Simulation summary

formula & symmetry & case & functional & remark & result \\
\hline
BaMgAsH & P4/nmm & (101) surface, 11.9 Å film & DFT (LDA) & - & IP 4.9 eV \\
MnPt$_7$Ge$_2$ & I4/mmm & - & DFT-r2SCAN & - & total magnetic moment per atom 0.5 μB per atom \\
Pd$_3$Ni & C2/m & Co$_\text{Ni}$ defect, 1 of 8 replaced & DFT-PBEsol & - & length of lattice vector a 5.359 Å; b lattice parameter 5.357 Å; lattice parameter c 8.073 Å; ⟨d⟩ from the doped site to its 12 NNs 2.678 Å; change in average atomic volume 0.061 % \\
Ru$_2$B$_3$ & P6$_3$/mmc & Cl$_\text{B}$ defect (6-fold site), 1 of 24 replaced & DFT-PBEsol & - & energy of substitution 5.5 eV \\
InGaSSe2 & R3m & - & r²SCAN+rVV10 & - & hole conductivity effective mass (directional harmonic mean) 0.542 m₀ \\
VRu4Ge3 & I4/mmm & (100) surface, 4.2 Å film & DFT-r2SCAN & - & total magnetic moment per atom 0.0 μB per atom \\
BaCu$_2$SnS$_4$ & P3$_1$21 & Br$_\text{S}$ defect (site 1 of 2), 1 of 12 replaced & r²SCAN+D3(BJ) & - & total spin moment m$_s$ of the cell 0.999 μ_B; largest single-site spin moment (m$_{max}$) 0.139 μ_B \\
Ni$_2$AlP & P2$_1$/c & (001) surface plane, t$_{film}$ = 7.8 Å & DFT (LDA) & - & E$_{vac}$ − E$_F$ 4.7 eV \\
In$_2$Al$_5$GaTe$_4$S$_4$ & Cm & - & rVV10 & - & calculated band gap 0.0 eV \\
MnRuFeGa & R3m & Fe$_\text{Ga}^{×}$ defect, relative to the pure elements, supercell of 32 atoms & DFT-r2SCAN & doubtful & E$_f$ 1.4 eV \\
Zr$_5$MnSb$_3$ & P6$_3$/mcm & W$_\text{Zr}$ defect (8-fold site), 1 of 20 replaced & DFT-r2SCAN & - & length of lattice vector a 8.637 Å; lattice parameter c 5.793 Å; ⟨d⟩ from the doped site to its 8 NNs 2.979 Å; change in average atomic volume -1.512 % \\
chalcopyrite BeGeN$_2$ & - & - & PET-OMAD-S (machine-learned potential) & - & formation energy per atom -0.8 eV/atom \\